First-principles data

Q: What does DLPNO-CCSD(T)/CBS//B3LYP-D4 plus ωB97M-V/SMD solvation give for aqueous HF2⁻ attack on the Si-H bond in SiH2(CH3)-H as a cluster model of hydrogen-rich SiC or SiCO (3 additional explicit water molecules, 1 M etchant, associative mechanism) (remark: this method missed its lab check; in ωB97M-V/SMD it lies below a neighboring minimum, so is no barrier from that side)?
A: The Gibbs free energy of TS2 (Si–H bond cleavage with H transfer) relative to the separated reactants at 25 °C is 79.2 kJ/mol.

Q: What does r2SCAN-D4/SMD//B3LYP-D4 give for the attack of aqueous OH⁻ on the SiGe cluster model Si(OH)3-Si(SiH3)(GeH3)2 with cleavage of the Si–Si bond (3 additional explicit water molecules, 1 M etchant, associative mechanism) (remark: this method missed its lab check; in ωB97M-V/SMD it lies below a neighboring minimum, so is no barrier from that side)?
A: The Gibbs free energy of TS2 (Si–Si bond cleavage) relative to the separated reactants at 25 °C is 4.8 kJ/mol.

Q: What does LC-ωPBE-D3(BJ)/SMD//B3LYP-D4 give for breaking of the Si–N bond in the SiCN model compound Si(CH3)2(NH2)-NHSiH3 by HF combined with H3PO4 under aqueous conditions (3 more waters included explicitly, 1 mol dm⁻³ etchant with its components already associated, proceeds associatively) (remark: this method missed its lab check; in ωB97M-V/SMD it lies below a neighboring minimum, so is no barrier from that side)?
A: The Gibbs free energy of the second transition state (H transfer) relative to the separated reactants at 25 °C is -27.0 kJ/mol.

Q: What does PBE0-D3(BJ)/SMD//B3LYP-D4 give for the H3PO4-induced splitting of the Si–N bond in a water-solvated silicon nitride cluster (Si(OH)3-NHSi(NH2)3) (3 additional explicit water molecules, 1 M etchant, associative mechanism) (remark: this method missed its lab check; in ωB97M-V/SMD it lies below a neighboring minimum, so is no barrier from that side)?
A: The relative free energy of TS2 at 25 °C (Si-N cleavage, separated reactants taken as zero) is -7.8 kJ/mol.

Q: What does r2SCAN-D4/SMD//B3LYP-D4 give for the aqueous cleavage of the Si-O bond of Si(OH)2-O in the ring Si(OH)2O(SiH2O)4 (a cluster model of SiO2) by HF with H3PO4 (3 more waters included explicitly, 1 mol dm⁻³ etchant with its components already associated, proceeds associatively) (remark: this method missed its lab check; in ωB97M-V/SMD it lies below a neighboring minimum, so is no barrier from that side)?
A: The Gibbs free energy of the second transition state (H transfer) relative to the separated reactants at 25 °C is 17.7 kJ/mol.

Q: What does ωB97M-V/C-PCM//B3LYP-D4 give for Si–F bond cleavage in Si(OH)3-F by H2O in aqueous solution (associative reaction in pure water with 4 more waters included explicitly) (remark: this method missed its lab check; in ωB97M-V/SMD it lies below a neighboring minimum, so is no barrier from that side)?
A: The Gibbs free energy of the second transition state (H transfer) relative to the separated reactants at 25 °C is 44.7 kJ/mol.

Task: estimate the ωB97M-V/C-PCM//B3LYP-D4 result for Si-Si cleavage by OH⁻(aq) in silicon modeled as the SiH3-SiH3 cluster (2 additional explicit water molecules, 1 M etchant, associative mechanism) (remark: this method missed its lab check; in ωB97M-V/SMD it lies below a neighboring minimum, so is no barrier from that side).
Answer: Gibbs free energy of TS2 (Si–Si bond cleavage) relative to the separated reactants at 25 °C 14.6 kJ/mol

Task: estimate the PBE0-D3(BJ)/SMD//B3LYP-D4 result for the Si(CF3)(OH)2-OSiH3 + HF Si-O bond-cleavage step in water, on a cluster model of a low-κ film or silane monolayer (3 additional explicit water molecules, 1 M etchant, associative mechanism) (remark: this method missed its lab check; in ωB97M-V/SMD it lies below a neighboring minimum, so is no barrier from that side).
Answer: Gibbs free energy of the second transition state (H transfer) relative to the separated reactants at 25 °C 28.6 kJ/mol and Gibbs free energy of TS3 (Si-O bond cleavage) relative to the separated reactants at 25 °C 32.5 kJ/mol

Task: estimate the r2SCAN-D4/SMD//B3LYP-D4 result for the splitting of the Si–O linkage of Si(OSiH3)2(NH2)-OSiH3 (a molecular model of silicon oxynitride) by a molecule of H3PO4 in aqueous media (3 additional explicit water molecules, 1 M etchant, associative mechanism) (remark: this method missed its lab check; no saddle was found, so a constrained structure stands in for it).
Answer: free energy of the second transition state (Si–O bond breaking and hydrogen transfer) with respect to the isolated reactants at 25 °C 24.8 kJ/mol

Task: estimate the ωB97M-V/C-PCM//B3LYP-D4 result for F⁻ attack on a VO(OH)2-OVO(OH)2 cluster representing V2O5 with V–O bond rupture in aqueous medium (3 extra explicit H2O, [etchant] = 1 M, incoming ligand coordinates to the metal first) (remark: this method missed its lab check; the vibrations don't confirm a saddle; includes the metal's uptake of water; the metal may hold too few waters; forms with a further bridge, which can be much lower, were left out).
Answer: relative free energy of TS2 at 25 °C (V-O cleavage, separated reactants taken as zero) 18.8 kJ/mol

Q: What does ωB97M-V/SMD//B3LYP-D4 give for the wet-etch step in which HF in water breaks the Ti-O bond of the TiO2 cluster model Ti(OH)F2-OTi(OH)3 (3 extra explicit H2O, [etchant] = 1 M, incoming ligand coordinates to the metal first) (remark: this method missed its lab check; no saddle was found, so a constrained structure stands in for it; includes the metal's uptake of water; the metal may hold too few waters; forms with a further bridge, which can be much lower, were left out)?
A: The relative free energy of TS2 at 25 °C (Ti-O cleavage, separated reactants taken as zero) is -7.4 kJ/mol.

Task: estimate the LC-ωPBE-D3(BJ)/SMD//B3LYP-D4 result for the aqueous cleavage of the Si-Ge bond of SiH2(GeH3)-GeH3 (a cluster model of SiGe) by OH⁻ (4 further explicit waters, etchant at 1 mol/L, associative path) (remark: this method missed its lab check; no saddle was found, so a constrained structure stands in for it).
Answer: relative free energy of TS2 at 25 °C (Si-Ge cleavage, separated reactants taken as zero) 55.0 kJ/mol

Task: estimate the ωB97M-V/C-PCM//B3LYP-D4 result for the attack of aqueous OH⁻ on the SiGe cluster model Si(OH)3-Si(GeH3)3 with cleavage of the Si–Si bond (3 additional explicit water molecules, 1 M etchant, associative mechanism) (remark: this method missed its lab check; in ωB97M-V/SMD it lies below a neighboring minimum, so is no barrier from that side).
Answer: Gibbs free energy of TS2 (Si–Si bond cleavage) relative to the separated reactants at 25 °C -3.0 kJ/mol

Task: estimate the ωB97M-V/C-PCM//B3LYP-D4 result for In-O cleavage by aqueous HO2⁻ (O-O bond preserved) in an In(OH)2(H2O)-OIn(OH)2(H2O) cluster representing In2O3 (3 extra explicit H2O, [etchant] = 1 M, incoming ligand coordinates to the metal first) (remark: this method missed its lab check; in ωB97M-V/SMD it lies below a neighboring minimum, so is no barrier from that side; includes the metal's uptake of water; the metal may hold too few waters; forms with a further bridge, which can be much lower, were left out).
Answer: Gibbs free energy of the second transition state (H transfer) relative to the separated reactants at 25 °C -108.6 kJ/mol

Q: What does PBE0-D3(BJ)/SMD//B3LYP-D4 give for the aqueous cleavage of the Si-O bond of Si(OH)3-OC(O)CH3 (a cluster model of deposited SiO2) by water (associative reaction in pure water with 3 more waters included explicitly) (remark: this method missed its lab check; no saddle was found, so a constrained structure stands in for it)?
A: The free energy of the second transition state (Si–O bond breaking and hydrogen transfer) with respect to the isolated reactants at 25 °C is 36.7 kJ/mol.

Q: What does ωB97M-V/SMD//B3LYP-D4 give for Ga-As bond breaking by H2O in the water-solvated GaCl2(H2O)-AsH2 cluster model of GaAs (hydrolysis in pure H₂O, 3 explicit waters in addition to the reactants) (remark: this method missed its lab check; in ωB97M-V/SMD it lies below a neighboring minimum, so is no barrier from that side; includes the metal's uptake of water; the metal may hold too few waters)?
A: The relative free energy of TS2 at 25 °C (Ga-As cleavage, separated reactants taken as zero) is 28.0 kJ/mol.